Calculated properties

Crystal & Symmetry & Case & Theory & Remark & Formation energy [eV/atom] \\
\hline
Hf$_{3}$Nb$_{3}$B$_{4}$ & Amm2 & - & HSE06 & - & -0.61 \\
NiCuAg$_{5}$Zn & Pmmm & - & mBEEF & doubtful: it includes the strain energy of another functional's geometry & 0.11 \\
LaAlGe2 & Cmcm & - & PET-OMAD-S (machine-learned potential) & - & -0.50 \\
MgHfIr2 & Fm-3m & - & MS1 & doubtful: it includes the strain energy of another functional's geometry & -0.81 \\
ordered BaPdSe$_{0.5}$S$_{1.5}$ & Pm & - & PET-OMat-S+D3(BJ) (machine-learned potential) & - & -1.26 \\
NbPd12Al3 & P4/mmm & - & vdW-DF-C09 & doubtful: it includes the strain energy of another functional's geometry & -0.61 \\
Nb$_{2}$V$_{3}$Al & R$\bar{3}$m & - & SCAN & doubtful: it includes the strain energy of another functional's geometry & -0.16 \\
NbW$_{4}$Si$_{10}$ & I4/mmm & - & LAK & doubtful: it includes the strain energy of another functional's geometry & -0.24 \\
LaAuSTe & R$\bar{3}$m & - & MACE-MPA-0 (machine-learned potential) & doubtful: it includes the strain energy of another functional's geometry & -1.26 \\
MgYNiCu & F$\bar{4}$3m & - & r2SCAN+rVV10 & - & -0.17 \\
VNi$_{2}$Ge & P2$_{1}$/m & - & r2SCAN & - & -0.22 \\
CoPt4Cu5 & P-1 & - & PBEsol & - & -0.08 \\
CsKLiSb & P21/m & - & PBEsol+D3 & doubtful: it includes the strain energy of another functional's geometry & -0.57 \\
ZrFe2Zn20 & Fd-3m & - & SevenNet-0 (machine-learned potential) & - & -0.13 \\
Sc3Ti3Zn7 & R3m & - & MACE-MPA-0 (machine-learned potential) & - & -0.18 \\
Ge2Mg2S3Te & Cm & - & PBEsol & - & -0.73 \\
Te$_{2}$As$_{2}$S & P$\bar{1}$ & free-standing 2D crystal, 1 layer & r2SCAN+D3(BJ) & - & 0.05 \\
Ba$_{2}$Pt & R$\bar{3}$m & - & LDA & doubtful: it includes the strain energy of another functional's geometry & -0.60 \\
monoclinic AgInSeSO8 & Cm & - & GAM & - & -0.96 \\
BaV2F12 & P1 & sheet, 1 layer & r2SCAN+D3(BJ) & - & -3.22 \\
MoRu$_{6}$Al$_{5}$ & Immm & - & r2SCAN & - & -0.67 \\
Sc$_{5}$CN$_{4}$ & I4/m & - & rev-vdW-DF2 & doubtful: it includes the strain energy of another functional's geometry & -1.81 \\
Zr$_{4}$ZnInC$_{2}$ & P$\bar{6}$m2 & - & HSE06 & doubtful: it includes the strain energy of another functional's geometry & -0.73 \\
ordered Cd$_{0.5}$Zn$_{0.5}$Si$_{0.5}$Ge$_{0.5}$As$_{2}$ & I$\bar{4}$ & - & LDA & - & -0.10 \\